Simulation summary

compound  symmetry  system  method  remark  result
cubic rubidium zirconium bromide (Rb<sub>2</sub>ZrBr<sub>6</sub>)  Fm-3m, No. 225  -  HSE06  -  energy of formation -1.85 eV/atom
triclinic H<sub>4</sub>CdCN<sub>2</sub>OCl<sub>2</sub>  P-1, No. 2  Se at the Cl position (2-fold site), site fraction 1/8  r2SCAN+D3(BJ)  -  net spin moment of the cell 1 μB; largest spin moment on one atom 0.483 μB
AgHg2GaSe2S2  Fmm2  -  r²SCAN  -  hole mass (harmonic mean over directions) 0.570 m_e; shear modulus (Hill average) 15.59 GPa; Young's modulus (Hill average) 42.88 GPa; energy of mixing from AgHg2GaSe4 and AgHg2GaS4 in the I-42m structure 5.312 meV/atom; Poisson's ratio (Hill average) 0.375; longitudinal speed of sound in a polycrystal 3.455 km/s
tetragonal Ag-Cu compound Ag<sub>3</sub>Cu  P4/nmm, No. 129  neutral Cu vacancy defect, Cu-rich environment, 32 atoms per supercell  LDA  doubtful: it includes the strain energy of another functional's geometry  defect formation energy 1.37 eV
tetragonal zirconium niobium nitride (ZrNbN)  P4/nmm, No. 129  (100) slab, 8.2 Å thick film  PBEsol  -  work function 3.29 eV
orthorhombic ordered InP<sub>0.75</sub>Sb<sub>0.25</sub>  Pmm2, No. 25  neutral In-on-Sb antisite, cell size N<sub>atoms</sub> = 32  r²SCAN  -  mean outward shift of the defect site's first shell of neighbours -0.031 Å; largest shift of a host atom 0.369 Å
tetragonal V-Al compound V<sub>3</sub>Al  P4/mmm, No. 123  -  PBEsol  -  density of states within about 0.2 eV of the Fermi level 0.731 states/eV per atom; mean Fermi velocity 2.890 10⁵ m/s
orthorhombic beryllium zinc sulfide (BeZnS<sub>2</sub>)  Pmn2<sub>1</sub>, No. 31  (010) slab, 21.7 Å thick film  WC  -  theoretical smallest direct gap 2.814 eV
cubic strontium tantalum oxide (Sr<sub>3</sub>Ta<sub>4</sub>O<sub>12</sub>)  Im-3, No. 204  -  r²SCAN  doubtful  density of states within about 0.4 eV of the Fermi level 0.162 states/eV per atom
tetragonal dichromium boride  -  Ti at the Cr position, site fraction 1/16  HSE06  -  density of states within about 0.4 eV of the Fermi level 0.428 states/eV per atom
RuAl2  Fddd  Br substituting for Ru, 1 in 8  HSE06  doubtful: it includes the strain energy of another functional's geometry  substitution energy 7.25 eV
orthorhombic indium bismuth selenide (In<sub>2</sub>BiSe<sub>4</sub>)  Imma, No. 74  Sb at the Se position (next to 1 Bi and 3 In), site fraction 1/16  TM  -  density of states within about 0.4 eV of the Fermi level 0.221 states/eV per atom
trigonal ordered SnS<sub>1.6</sub>Se<sub>0.4</sub>  P-3m1, No. 164  neutral Se-on-S antisite (site 1 of 4), 45-atom supercell, elemental reference states  rVV10  -  defect formation energy 0.30 eV
tetragonal ordered Mg<sub>0.25</sub>Cd<sub>0.25</sub>Zn<sub>0.5</sub>O  I-4, No. 82  neutral Mg vacancy defect, cell size N<sub>atoms</sub> = 32  PBEsol  doubtful: the moment doesn't fit the electron count, so bands are partly filled on this k-mesh  net spin moment of the cell 1.876 μB; largest spin moment on one atom 0.316 μB
rhombohedral polonium (Po)  R-3m, No. 166  (10-10) slab, 5.5 Å thick film  r²SCAN  doubtful  surface energy 0.30 J/m2
tetragonal copper manganese gallium selenide (CuMn<sub>4</sub>GaSe<sub>8</sub>)  I-4m2, No. 119  neutral Se vacancy defect (next to 1 Cu and 3 Mn), cell size N<sub>atoms</sub> = 28  PBEsol  -  density of states within about 0.4 eV of the Fermi level 0.621 states/eV per atom; spin polarisation near the Fermi level -15.84 %; net spin moment of the cell 27.88 μB; largest spin moment on one atom 3.691 μB
monoclinic Cl<sub>2</sub>HgO<sub>2</sub>Pb<sub>2</sub>  C2/m, No. 12  isolated sheet, layer count 1  HSE03  -  theoretical smallest direct gap 3.969 eV
tetragonal Y-Ni-Zn compound Y<sub>3</sub>Ni<sub>2</sub>Zn (101) surface  P4/mmm, No. 123  6.5 Å thick film  HSE06  -  density of states within about 0.2 eV of the Fermi level 0.591 states/eV per atom
monoclinic cobalt metagermanate (001) surface  -  7.4 Å thick film  HSE06  -  ionization energy 7.38 eV
monoclinic Ni-Cu-Al compound NiCu<sub>4</sub>Al<sub>2</sub> (010) surface  Cm, No. 8  5.4 Å thick film  LDA  -  theoretical band gap 0.00 eV
tetragonal tribarium silicate (Ba<sub>3</sub>SiO<sub>5</sub>)  I4/mcm, No. 140  Ge at the O position (next to 6 Ba), site fraction 1/20  rVV10  -  net spin moment of the cell 2.002 μB; largest spin moment on one atom 0.602 μB
monoclinic iridium pernitride (IrN<sub>2</sub>)  P2<sub>1</sub>/c, No. 14  -  PBEsol  -  energy of formation 0.19 eV/atom
Fe5Co6Si  Immm  (001) surface, 17.7 Å film  HSE12s  -  theoretical band gap 0.00 eV
tetragonal Mg-Pt compound Mg<sub>5</sub>Pt<sub>3</sub> (101) surface  I4/mcm, No. 140  9.4 Å thick film  r²SCAN  -  work function 3.67 eV